{"formula": "Sr2Ag2Ge", "sg": "C2/c", "case": "(010) surface, 8.9 Å film", "xc": "rev-vdW-DF2", "computed band gap [eV]": 0.00}
{"formula": "Mg3CdZn2S6", "sg": "Cm, No. 8", "xc": "DD-r2SCANH", "computed band gap [eV]": 3.69}
{"formula": "BeTlSbCl6", "sg": "P3, No. 143", "case": "2D form, 2L", "xc": "EV93", "computed band gap [eV]": 2.37}
{"formula": "ordered Si0.5Ge0.5C", "sg": "P-4m2, No. 115", "xc": "N12-SX", "computed band gap [eV]": 2.26}
{"formula": "Zr2WGe2", "sg": "P4/mbm, No. 127", "case": "(100)-oriented surface, slab thickness = 6.8 Å", "xc": "DFT-HSE06", "computed band gap [eV]": 0.00}
{"formula": "HT-TiPtGe", "sg": "Pnma", "case": "(010) surface, 7.7 Å film", "xc": "DFT-PBEsol", "computed band gap [eV]": 0.00}
{"formula": "Cd3SnSe4", "sg": "I-42m, No. 121", "xc": "r2SCAN+D3(BJ)", "computed band gap [eV]": 1.25}
{"formula": "YSi2", "case": "(10-11)-oriented film, thickness ≈ 8 Å", "xc": "rev-vdW-DF2", "computed band gap [eV]": 0.00}
{"formula": "PbTi2O5", "sg": "Pmmn", "case": "(100) surface, 3.7 Å film", "xc": "HSE12s", "computed band gap [eV]": 5.25}
{"formula": "Ti3Pd4In2", "sg": "P-3m1, No. 164", "case": "(10-10)-oriented surface, slab thickness = 7.7 Å", "xc": "DFT-HSE06", "computed band gap [eV]": 0.00}
{"formula": "YZrP2", "sg": "R-3m, No. 166", "case": "(10-10)-oriented surface, slab thickness = 8.8 Å", "xc": "DFT-HSE06", "computed band gap [eV]": 0.00}
{"formula": "zircon-type PrCrO4", "case": "(110)-oriented surface, slab thickness = 7.7 Å", "xc": "DFT-PBEsol", "computed band gap [eV]": 0.00}
{"formula": "IrSi", "sg": "P2_1/c, No. 14", "case": "(100)-oriented surface, slab thickness = 12.6 Å", "xc": "DFT-HSE06", "computed band gap [eV]": 0.00}
{"formula": "Ba4SSe3", "sg": "R-3m", "case": "(11-20) surface, 6.9 Å film", "xc": "r2SCAN+D4", "computed band gap [eV]": 1.48}
{"formula": "TaNb2Ru5", "sg": "Pbam, No. 55", "xc": "DFT (LDA)", "computed band gap [eV]": 0.00}
{"formula": "Au8Ge", "sg": "I4/mmm, No. 139", "case": "(110)-oriented surface, slab thickness = 12.3 Å", "xc": "DFT-HSE06", "computed band gap [eV]": 0.00}
{"formula": "BaZnP", "sg": "C2/m, No. 12", "case": "(100)-oriented surface, slab thickness = 11.4 Å", "xc": "HSEsol+SOC", "computed band gap [eV]": 0.52}
{"formula": "Ca3Mg4La", "sg": "P4/mmm, No. 123", "case": "(110)-oriented surface, slab thickness = 8.3 Å", "xc": "DFT-HSE06", "computed band gap [eV]": 0.00}
{"formula": "LaSc2In3", "sg": "P4/mmm", "case": "(101) surface, 10.3 Å film", "xc": "DFT-PBEsol", "computed band gap [eV]": 0.00}
{"formula": "Zr2N2Se", "sg": "P63/mmc", "case": "(10-11) surface, 6.1 Å film", "xc": "DFT-PBEsol", "computed band gap [eV]": 0.80}
{"formula": "La2Pd6Al", "sg": "P-3m1", "case": "(10-10) surface, 5.0 Å film", "xc": "DFT-PBEsol", "computed band gap [eV]": 0.00}
{"formula": "Zr4N5", "case": "(100)-oriented film, roughly 11 Å in thickness, outermost N sites occupied by P", "xc": "DFT (LDA)", "computed band gap [eV]": 0.00}
{"formula": "Sr2Ag", "sg": "Pnma, No. 62", "case": "(001)-oriented surface, slab thickness = 11.1 Å", "xc": "DFT-HSE06", "computed band gap [eV]": 0.00}
{"formula": "Cs8K2Cu2O4TeS", "sg": "I4/mmm, No. 139", "xc": "DSH", "computed band gap [eV]": 3.83}
{"formula": "Au2AgZn4", "sg": "C2/m, No. 12", "xc": "DFT (LDA)", "computed band gap [eV]": 0.00}
{"formula": "high-temperature BaGeO3", "xc": "DFT-HSE06", "computed band gap [eV]": 5.53}
{"formula": "PbCdSnTe3", "sg": "Imm2", "case": "(010) surface, 12.6 Å film", "xc": "DFT-r2SCAN", "computed band gap [eV]": 0.17}
{"formula": "Mg2Cd2S3Te", "sg": "P3m1", "case": "(11-20) surface, 6.3 Å film", "xc": "DFT-HSE06", "computed band gap [eV]": 2.82}
{"formula": "MoCo8", "sg": "I4/mmm", "case": "(001) surface, 7.0 Å film", "xc": "rev-vdW-DF2", "remark": "doubtful", "computed band gap [eV]": 0.00}
{"formula": "RbAuSeS2", "sg": "C2/c, No. 15", "case": "(100)-oriented surface, slab thickness = 12.1 Å", "xc": "DFT-r2SCAN", "remark": "doubtful: the cells may differ in a second way, such as a distortion that only some of them made, so their differences needn't come from the stated change", "computed band gap [eV]": 1.78}
{"formula": "Nb2WCN2", "sg": "P-6m2, No. 187", "case": "(11-20)-oriented surface, slab thickness = 7.3 Å", "xc": "DFT-HSE06", "computed band gap [eV]": 0.00}
{"formula": "TiCo2Al3", "sg": "P4/mmm, No. 123", "case": "(110)-oriented surface, slab thickness = 7.9 Å", "xc": "DFT-HSE06", "computed band gap [eV]": 0.00}